First-principles data

SrS (strontium sulfide), slab model of the (001) surface, approximately 15 Å thick, with Pb on the outermost Sr sites; HSEsol; electron affinity χ 3.18 eV
Hg2SSe (space group I-42d), (110) surface, 6.4 Å film; LDA; electron affinity χ 4.77 eV
monoclinic Ga2Al5N7 (space group C2/m, monoclinic), (001) slab, film 12.8 angstroms in thickness; r2SCAN; electron affinity χ 3.13 eV
cadmium metagermanate perovskite (space group Pnma, orthorhombic), (100) slab, film 10.6 angstroms in thickness; r2SCAN; electron affinity χ 4.55 eV
Na2ThF6 (space group P321), (10-10) surface, 5.2 Å film; HSE06; electron affinity χ 0.97 eV
tetragonal ordered MgS0.5Te0.5 (space group I-42d, tetragonal), (110) slab, film 10.7 angstroms in thickness; PBEsol; electron affinity χ 3.34 eV
MgCdSeTe (space group Cc), (010) surface, 17.6 Å film; HSE06; electron affinity χ 3.69 eV
rhombohedral ordered In0.5Ga0.5S0.5Te0.5 (space group R3m, rhombohedral), freestanding sheet, 1 layer thick; optB88-vdW (remark: doubtful); electron affinity χ 4.76 eV
4H-lead iodide (space group P6_3mc, hexagonal), freestanding sheet, 3-layer-thick film; rev-vdW-DF2; electron affinity χ 4.08 eV
rhombohedral SrPdF6 (space group R-3m, rhombohedral), (11-20) slab, film 3.6 angstroms in thickness; r2SCAN; electron affinity χ 6.13 eV
Hf2Zr3S7Se3, Sn substituting for Hf (next to 2 S and 4 Se) in a sheet, 1 in 4; optB86b-vdW; electron affinity χ 5.68 eV
Mo2SeS3 (space group Pm), sheet, 1 layer; LDA (remark: doubtful); electron affinity χ 4.50 eV
AgBr (silver bromide), slab model of the (110) surface, ~14 Å thick; HSEsol; electron affinity χ 4.36 eV
monoclinic TeSe5 (space group C2, monoclinic), (100) slab, film 10.5 angstroms in thickness; HSE06@PBE; electron affinity χ 4.75 eV
trigonal ordered Cs0.5Na0.5CdSb (space group P-3m1, trigonal), (11-20) slab, film 12.1 angstroms in thickness; PBEsol; electron affinity χ 3.30 eV
Na2LiCoH6, slab model of the (110) surface, ~7 Å thick; N12-SX; electron affinity χ 2.00 eV
trigonal ordered Mg0.25Cd0.75S0.25Te0.75 (space group P3m1, trigonal), (11-20) slab, film 4.5 angstroms in thickness; N12-SX; electron affinity χ 2.68 eV
hexagonal YTlSeTe (space group P-6m2, hexagonal), (11-20) slab, film 10.5 angstroms in thickness; HSE06; electron affinity χ 2.59 eV
orthorhombic BaMgO2 (space group Pnma, orthorhombic), (010) slab, film 6.9 angstroms in thickness; PBEsol (remark: doubtful: the cells may differ in a second way, such as a distortion that only some of them made, so their differences needn't come from the stated change); electron affinity χ 2.39 eV
tetragonal RbAlO2 (rubidium aluminate) (space group I-42d, tetragonal), (110) slab, film 15.8 angstroms in thickness; rMS-RPBEl; electron affinity χ 1.04 eV
ordered Hf0.5Zr0.5S3, freestanding sheet; PBEsol (remark: doubtful); electron affinity χ 5.00 eV
Rb2ZrBr6 (space group Fm-3m), (111) surface, 12.3 Å film; HISS; electron affinity χ 3.05 eV
trigonal InGeO3 (space group P-31m, trigonal), (10-10) slab, film 18.5 angstroms in thickness; LDA; electron affinity χ 4.71 eV
CsPbBiCl6 (space group P312), (11-20) surface, 7.3 Å film; PBEsol+D3(BJ); electron affinity χ 3.04 eV
CdSn4Te5 (space group I4/mmm), (100) surface, 8.8 Å film; BEEF-vdW; electron affinity χ 4.24 eV
tetragonal Y3PSb2 (space group I4/mmm, tetragonal), (100) slab, film 4.2 angstroms in thickness; PBEsol; electron affinity χ 3.73 eV
orthorhombic ordered SnS0.5Se0.5 (space group Pmc2_1, orthorhombic), freestanding sheet, 1 layer thick; r²SCAN+rVV10; electron affinity χ 3.22 eV
orthorhombic ordered Mg0.5Hg0.5S (space group Pmc2_1, orthorhombic), (010) slab, film 7.0 angstroms in thickness; PBEsol; electron affinity χ 4.56 eV
MgI2 (space group P3m1), sheet, 1 layer; PBEsol+D3(BJ); electron affinity χ 2.62 eV
monoclinic YSeO3F (space group P2_1/m, monoclinic), (010) slab, film 14.0 angstroms in thickness; r²SCAN+D3(BJ)-ATM; electron affinity χ 2.47 eV
monoclinic BiSe2 (bismuth diselenide) (space group C2/m, monoclinic), freestanding sheet, 1 layer thick; LDA; electron affinity χ 4.50 eV
monoclinic ordered Cs0.4Li0.6I (space group C2/m, monoclinic), (010) slab, film 9.3 angstroms in thickness; LDA; electron affinity χ 1.79 eV